First-principles data

r2SCAN run on (110)-oriented CaGdPt4 surface in F-43m finished: work function = 3.88 eV
r2SCAN run on (102)-oriented LaMg6Ge2 surface in P4/mmm finished: work function = 3.51 eV
r2SCAN run on ZrZnGe2 in P4/nmm, (110) surface finished: work function = 4.20 eV
r2SCAN run on (110)-oriented Y2Mo3Si4 surface in P2_1/c finished: work function = 2.81 eV
r2SCAN run on (111)-oriented BaPd2PbAs surface in P4/nmm finished: work function = 3.53 eV
r2SCAN+rVV10 run on (112)-oriented Pt5ZnAs surface in P4/mmm finished: work function = 5.30 eV
r2SCAN run on (101)-oriented AuCd-type MoPt surface finished: work function = 4.38 eV
r2SCAN run on HfRhSi in Pnma, (210) surface finished: work function = 4.46 eV